Simulation summary

crystal	case	theory	remark	transition-state destabilisation relative to the clean surface, both energies referenced to the gas (positive = less stable) [eV]
(CH3)2NNH2(ads) → N(CH3)2(ads) + NH2(ads) on ethylbenzene-precovered Ru(0001) (1.3 PhEt per nm²)	1.59 nm² cell, PhEt: ethylbenzene	RPBE//rev-vdW-DF2	the clean surface's cell may differ in width	0.60
decomposition of adsorbed Rh(CH2CHCH2)(CO)2 to adsorbed Rh(CH2CHCH2)(CO) and adsorbed CO on Rh(211) with 7.5 preadsorbed O atoms per nm²	supercell area of 1.07 nm²	r²SCAN+rVV10//rev-vdW-DF2	the same calculation in rev-vdW-DF2 missed its lab check on clean surfaces' barriers; the layer rearranges into a higher form than its reference, and a lower one may exist; the slab's lower magnetic state isn't used; it binds differently on the clean surface	2.19
H2O2* → OOH* + H* on Mo(110) already carrying 2.7 × 10¹⁴ CH2CHCH2/cm²	supercell area of 1.12 nm²	RPBE//rev-vdW-DF2	only an estimate, as no saddle converged; a reactant or product has no intact minimum; the clean surface's value is doubtful	0.51